Simulation summary

1. tetragonal zirconia, +4.5% shear strain between [100] and [001]: r2SCAN min. optical phonon freq. at Γ (imag. as negative) 109.8 1/cm, Tr(κ<sub>L</sub>)/3 at room temperature 5.508 W/mK, phonon thermal conductivity κ<sub>ph</sub> in the plane normal to c at room temperature 6.069 W/mK, lattice thermal conductivity parallel to c (300 K) 4.385 W/mK, isotopically pure lattice thermal conductivity κ<sub>pure</sub> at room temperature, averaged over x, y and z 5.526 W/mK [measured: unstrained ZrO2 (tetragonal, P42/nmc): thermal conductivity 2.5 W/(m K) (ceramic, 293 K, Y2O3-stabilised (Y-TZP))]
2. rhombohedral TeSeO<sub>6</sub> (R-3): N12-SX calculated smallest valence-to-conduction band gap at the same k-point 2.710 eV